{"formula": "Nb2V3Al", "sg": "No. 194", "case": "Mn_Nb center, 1 out of 12", "xc": "r²SCAN+rVV10", "substitution energy [eV]": 0.80}
{"formula": "2H-tungsten diselenide", "sg": "No. 194", "case": "Rh_W center, 1 out of 8", "xc": "r²SCAN+D3(BJ)", "substitution energy [eV]": 2.43}
{"formula": "MgLa2CBi", "sg": "P4/mmm", "case": "Sn substituting for Mg, 1 in 6", "xc": "DFT (PBEsol)", "remark": "doubtful", "substitution energy [eV]": 0.40}
{"formula": "Ca2Ag5Zn2", "sg": "No. 123", "case": "Cd_Zn center, 1 out of 8", "xc": "r²SCAN+SOC", "remark": "doubtful: it includes the strain energy of another functional's geometry", "substitution energy [eV]": 0.16}